First-principles data

| crystal | space group | functional | result |
|---|---|---|---|
| Ir2W | Pnma | r2SCAN | average Bader charge of W 1.17 e; average Bader charge of Ir -0.59 e |
| Pt6MgGe | P4/mmm | r2SCAN | average Bader charge of Mg 1.66 e; average Bader charge of Pt -0.41 e; average Bader charge of Ge 0.80 e |
| Ra2AsBr | R-3m | r2SCAN+rVV10 | average Bader charge of Ra 1.40 e; average Bader charge of As -1.92 e; average Bader charge of Br -0.87 e |
| MnCuCsBr6 | P1 | r2SCAN+U+rVV10 | average Bader charge of Cs 0.86 e; average Bader charge of Cu 0.77 e; average Bader charge of Mn 1.42 e; average Bader charge of Br -0.51 e |
| Al6Ga12Ge | R-3 | r2SCAN | average Bader charge of Ga -0.43 e; average Bader charge of Al 0.91 e; average Bader charge of Ge -0.32 e |
| Zn2Au4CuGe | R-3m | r2SCAN | average Bader charge of Cu 0.36 e; average Bader charge of Au -0.51 e; average Bader charge of Zn 0.66 e; average Bader charge of Ge 0.37 e |
| ZnCu6 | R-3 | r2SCAN | average Bader charge of Cu -0.03 e; average Bader charge of Zn 0.19 e |
| Ga3Ni20B6 | Fm-3m | r2SCAN | average Bader charge of Ni 0.00 e; average Bader charge of Ga 0.59 e; average Bader charge of B -0.30 e |
| Gd2Ge2O7 | P-1 | r2SCAN | average Bader charge of Gd 2.25 e; average Bader charge of Ge 2.45 e; average Bader charge of O -1.34 e |
| Ba2SrMgIn2 | Pmc21 | r2SCAN | average Bader charge of Ba 0.96 e; average Bader charge of Sr 1.27 e; average Bader charge of Mg 1.03 e; average Bader charge of In -2.11 e |
| InTa3C2 | P6_3/mmc | r2SCAN | average Bader charge of Ta 1.46 e; average Bader charge of In -0.41 e; average Bader charge of C -1.99 e |
| Sc3ZrAl4 | Pmma | r2SCAN | average Bader charge of Sc 1.27 e; average Bader charge of Zr 0.63 e; average Bader charge of Al -1.11 e |